4H-SiC in P63mc, Sc on Si's site next to interstitial C, 4H polytype, charge 0, spin 1/2, on the quasi-cubic site of Si, about Cs symmetry, nucleus: C with 4 Si at 1.87 to 1.89 Å, 3.01 Å from the atom with the most spin, mean of 2 alike; HSE06; smallest-magnitude principal value of the ¹³C hyperfine tensor 13.0 MHz; A(¹³C) principal value (second largest in magnitude) 13.2 MHz; A(¹³C) principal value (largest in magnitude) 19.1 MHz; core spin-polarisation contribution to the ¹³C Fermi contact term -1.66 MHz
diamond (C), complex of O at a substitutional site and Ge at a substitutional site, charge -1, spin 1/2, about C1 symmetry, nucleus: C with 4 C at 1.52 to 1.55 Å, 2.29 Å from the atom with the most spin; HSE06; smallest-magnitude principal value of the ¹³C hyperfine tensor 52.4 MHz; A(¹³C) principal value (second largest in magnitude) 52.5 MHz; A(¹³C) principal value (largest in magnitude) 67.4 MHz; core spin-polarisation contribution to the ¹³C Fermi contact term -3.85 MHz